DFT results

1. wurtzite GaN in P63mc, C on N's site next to Li on Ga's site: r2SCAN (remark: C_N–Li_Ga(+3) can rearrange into a lower defect; C_N–Li_Ga can rearrange into a lower defect) transition level ε(+3/+1) measured from the VBM 0.82 eV
2. Mg3P2 in Ia-3, Cu on Mg's site, in the growth that favours it most: r²SCAN with HSE06 band edges E_form at the VBM (q = +3) 1.32 eV, E_form at the VBM (q = +2) 1.18 eV, E_form at the VBM (q = +1) 1.06 eV, E_form at the VBM (q = 0) 1.40 eV, E_form at the VBM (q = -1) 2.35 eV
3. SrBi6O4(PO4)4 in P-1, #2, point defect La_Sr: r²SCAN with HSE06 band edges ZPL position for hole capture by a center of charge 0 3.99 eV, relaxation energy for hole capture in charge state 0 1.20 eV, ⟨ħω⟩ (h⁺ capture, initial q = 0) 50 meV, Huang–Rhys factor (lower bound) for hole capture in the 0 charge state 24.2, classical hole capture barrier (q = 0) 1.61 eV, peak photon energy emitted if hole capture by the 0 charge state is radiative 2.79 eV
4. Sr2FeO3F in P4/nmm, (101) surface, ending in half a plane of Fe2O2 over OF: r²SCAN+U outward shift δz of outer Fe atoms with respect to mid-slab -0.12 Å, outward shift δz of outer O atoms with respect to mid-slab 0.10 Å
5. ordered Ga0.25Al0.75Sb in P-43m, #215, point defect Sb_Al: r²SCAN+rVV10 with HSE06 band edges ZPL position for electron capture by a center of charge +2 0.65 eV, relaxation energy for electron capture in charge state +2 0.09 eV, vertical emission energy for radiative electron capture by the +2 state 0.56 eV, PL FWHM (300 K, electron capture, initial charge +2) 0.16 eV
6. AgIn0.25Ga0.75Se2 in I-42d, #122, statistically disordered mixed crystal: HSE06 calculated bandgap 1.29 eV
7. RuS in P4/nmm, #129: r²SCAN+rVV10 single-layer strain on separation from the parent crystal -0.4 %, repeat distance per layer in the bulk 4.79 Å, nearest atom-pair distance across the interlayer gap 3.60 Å
8. Ti3W(PO4)6 in R3, #146, point defect Cl_O, 9b (0.18, 0.72, 0.83): r²SCAN with HSE06 band edges (remark: further charges may be stable) ZPL position for hole capture by a center of charge 0 2.90 eV, relaxation energy for hole capture in charge state 0 0.81 eV, ⟨ħω⟩ (h⁺ capture, initial q = 0) 114 meV, Huang–Rhys factor (lower bound) for hole capture in the 0 charge state 7.1, classical hole capture barrier (q = 0) 1.33 eV, peak photon energy emitted if hole capture by the 0 charge state is radiative 2.08 eV
9. layered monoclinic GeSe2, point defect V_Se, Wyckoff position 4e at (0.17, 0.02, 0.19): DD-RSH-CAM (remark: further charges may be stable) ZPL position for hole capture by a center of charge -1 2.60 eV, relaxation energy for hole capture in charge state -1 0.73 eV, ⟨ħω⟩ (h⁺ capture, initial q = -1) 17 meV, Huang–Rhys factor (lower bound) for hole capture in the -1 charge state 44.2, classical hole capture barrier (q = -1) 1.19 eV, peak photon energy emitted if hole capture by the -1 charge state is radiative 1.87 eV
10. C4H6Mn2O6 in P21/c, #14, (010) surface plane, outermost layer H2O, subsurface O: r²SCAN+U+rVV10 surface energy σ 0.47 J/m^2
11. CdAlSbS in R3m, #160, point defect V_S: HSE06 transition level ε(+2/0) measured from the VBM 0.20 eV, transition level ε(+2/0) measured down from the CBM 0.85 eV
12. D019 WIr3 in P63/mmc, #194, (10-11) surface plane, outermost layer 2 Ir, subsurface WIr: r2SCAN outward shift δz of outer Ir atoms with respect to mid-slab -0.14 Å
13. CaAl2O4 in P21/c, #14, point defect Ho_Ca, Wyckoff position 4e at (0.47, 0.24, 0.15): r²SCAN with HSE06 band edges (remark: further charges may be stable) ZPL position for hole capture by a center of charge 0 5.80 eV, relaxation energy for hole capture in charge state 0 1.81 eV, ⟨ħω⟩ (h⁺ capture, initial q = 0) 62 meV, Huang–Rhys factor (lower bound) for hole capture in the 0 charge state 29.3, classical hole capture barrier (q = 0) 2.20 eV, peak photon energy emitted if hole capture by the 0 charge state is radiative 3.99 eV
14. SrRuO3 in I4/mcm, Ru and Sr on each other's sites, charge: 0: r2SCAN site-exchange energy for two neighboring atoms 5.54 eV
15. KCu4S3 in P4/mmm, #123, (100) surface plane, outermost layer half a plane of Cu2S2, subsurface KCu2S: r2SCAN outward shift δz of outer Cu atoms with respect to mid-slab -0.24 Å, outward shift δz of outer S atoms with respect to mid-slab 0.12 Å
16. zinc-blende GaAs in F-43m, Se on As's site next to Se on As's site: r2SCAN (remark: the host may rearrange around Se_As–Se_As(0); at or just beyond a band edge in HSE06) transition level ε(+2/0) measured from the VBM 1.12 eV
17. MnWO3 in R-3, #148, (0001) surface plane, outermost layer Mn, subsurface 3 O: r²SCAN+U surface energy σ 0.72 J/m^2
18. Ag2PdP2O7 in C2/c, #15, (20-1) surface plane, outermost layer half a plane of PdO2, subsurface O, from the bulk band edges: r2SCAN electron affinity (EA) 5.51 eV
19. MnF5 in P21, #4: r²SCAN+rVV10 total magnetic moment per atom 0.33 μ_B/atom
20. SiSe2 in P21/c, #14, point defect P_Si, Wyckoff position 4e at (0.36, 0.2, 0.36): r²SCAN+rVV10 with HSE06 band edges PL FWHM (300 K, electron capture, initial charge +1) 0.41 eV
21. Sr2YAg5S6 in C2/m, #12, point defect V_Y, in the growth regime where the defect forms most readily: r²SCAN with HSE06 band edges (remark: further charges may be stable) E_form at the VBM (q = +1) 2.01 eV, E_form at the VBM (q = 0) 2.87 eV, E_form at the VBM (q = -1) 2.94 eV, E_form at the VBM (q = -3) 4.06 eV
22. rhombohedral LaAlO3 in R-3c, La vacancy, in the growth that favours it most: r²SCAN with HSE06 band edges defect formation energy with E_F halfway between the VBM and CBM 0.31 eV
23. full-Heusler Ru2CrGe, (111) surface plane, outermost layer half a plane of Ge, subsurface Ru, from the bulk band edges: HSE06 VBM depth below vacuum 4.12 eV
24. L12 Ni3Ge, (110) surface plane, outermost layer half a plane of Ni, subsurface NiGe: r2SCAN surface energy σ 2.18 J/m^2